Crystal	Space group	Case	Theory	Remark	Result
CdI2-type PtSe2	-	-	LDA (VWN)	-	N(E) within ~0.2 eV of E_F 0.249 states/eV per atom
CaFeCoSb2	#119	-	r2SCAN meta-GGA	not the ground state	N(E) within ~0.2 eV of E_F 0.486 states/eV per atom; spin polarisation near the Fermi level -28.16 %; largest on-site spin moment 2.406 μ_B
Ni3AgAl4	#65	+0.75% equibiaxial strain in (001)	GGA-PBEsol	-	N(E) within ~0.2 eV of E_F 0.321 states/eV per atom; mean in-plane normal stress in the tension-positive convention 1.505 GPa
Mo2RuCoSi2	Pmmm	-1.2% biaxial strain in the (001) plane	BLYP	-	N(E) within ~0.2 eV of E_F 0.670 states/eV per atom
CuY2SnS6	#187	-	PW91	-	N(E) within ~0.2 eV of E_F 0.373 states/eV per atom
VSnSe4	P2/m	+3.6% uniaxial strain along [001]	PBE+D3(BJ)	-	N(E) within ~0.2 eV of E_F 0.569 states/eV per atom; spin polarisation near the Fermi level 28.94 %; largest on-site spin moment 0.738 μ_B; total energy per atom referenced to zero strain 7.817 meV atom⁻¹; uniaxial stress (tension positive) 3.031 GPa
AuCd-type MoIr	-	-	GGA-PBEsol	-	N(E) within ~0.2 eV of E_F 0.674 states/eV per atom; mean carrier speed at the Fermi energy 5.732 10⁵ m/s
HfTi2NbN4	#99	+1.5% equibiaxial strain in (100)	PW91	-	N(E) within ~0.2 eV of E_F 0.411 states/eV per atom
Sc2ZrAs2Se2	#47	+1.5% equibiaxial strain in (010)	GGA-PBEsol	-	N(E) within ~0.2 eV of E_F 0.414 states/eV per atom; total energy per atom referenced to zero strain 6.722 meV atom⁻¹; mean in-plane normal stress in the tension-positive convention 3.230 GPa
HfTaSi	Amm2	-1.5% uniaxial strain along [010]	GGA-PBE	-	N(E) within ~0.2 eV of E_F 0.698 states/eV per atom; total energy per atom referenced to zero strain 1.286 meV atom⁻¹; uniaxial stress (tension positive) -1.717 GPa
ZrS2	Fm-3m	-	PBE+D2	doubtful	N(E) within ~0.2 eV of E_F 0.146 states/eV per atom
PtPdSi2	#31	(001) plane strained biaxially by -3%, remaining dimensions unchanged	GGA-PBE	-	N(E) within ~0.2 eV of E_F 0.238 states/eV per atom; total energy per atom referenced to zero strain 33.30 meV atom⁻¹; mean in-plane normal stress in the tension-positive convention -12.59 GPa
PdNiB	#31	-	LDA (VWN)	-	N(E) within ~0.2 eV of E_F 0.341 states/eV per atom
rutile VO2	#136	(110) plane strained biaxially by +2.4%, remaining dimensions unchanged	GGA-PBEsol	-	N(E) within ~0.2 eV of E_F 0.553 states/eV per atom; spin polarisation near the Fermi level 96.15 %; largest on-site spin moment 0.857 μ_B; mean in-plane normal stress in the tension-positive convention 13.85 GPa
AuGaS2	#156	-	GGA-PBEsol	-	N(E) within ~0.2 eV of E_F 0.194 states/eV per atom; mean carrier speed at the Fermi energy 2.349 10⁵ m/s
IrPt2NiSi2	#166	P = 4 GPa	r2SCAN+rVV10	-	N(E) within ~0.2 eV of E_F 0.580 states/eV per atom